{"compound": "NbMoAgAl5", "space_group": "Pmm2, #25", "method": "r²SCAN+SOC", "DOS near E_F (about ±0.2 eV) [states/eV per atom]": 0.311}